Simulation summary

According to vdW-DF3-opt2, LaCaS2 (P4/mmm) has a lowest zone-center optical phonon frequency (negative if imaginary) of 108.9 cm-1.
According to HSE06, V2Nb2CN3 (P4mm) (on the lattice of Ti2Nb2CN3) has a DOS near E_F (about ±0.2 eV) of 0.554 states/eV per atom.
According to PBEsol0, ordered In0.5Ga0.5S0.5Te0.25Se0.25 (Pm) has a calculated bandgap energy of 2.58 eV.
According to r²SCAN+D3(BJ), CdHfO3 (R-3) (remark: doubtful: it includes the strain energy of another functional's geometry) has a formation energy from the elements of -2.78 eV atom⁻¹.
According to MACE-MPA-0 (machine-learned potential), ordered InAs0.8Sb0.2 (R3m) (with the lattice vectors of In5P4Sb) has a lowest zone-center optical phonon frequency (negative if imaginary) of 21.74 cm-1.
At the HSE06 level, Mo2TiTaP4 (Pmm2) (remark: without LO-TO splitting) shows a highest phonon wavenumber at q = 0 (without LO–TO splitting) of 432 cm-1.
In the lab, SeO2 (P42/mbc) shows a formation enthalpy of -53.9 kcal/mol (298 K). At the rVV10 level, selenious anhydride (SeO2) (Aea2) shows a formation energy from the elements of -0.67 eV atom⁻¹.
According to r²SCAN+D3(BJ)+SOC, ordered Hg0.75Zn0.25S (I-42m) has a volume of 23.6 Å^3/atom.
At the PBEsol level, ordered Ga0.75Al0.25P (R3m) shows a calculated minimum vertical band gap of 1.706 eV.
According to r²SCAN, Ag3Cu2Mg3 (P-62m) (with the lattice vectors of Mg3Pd2Ag3) has a DOS near E_F (about ±0.2 eV) of 0.307 states/eV per atom.
At the HSE06+D3 level, HfCl2IBr (Pc) shows an average distance from Br to the nearest atom of 2.452 Å and an average distance from I to the nearest atom of 2.672 Å.
At the PBEsol level, AlBAs2 (P-4m2) shows a calculated minimum vertical band gap of 0.402 eV.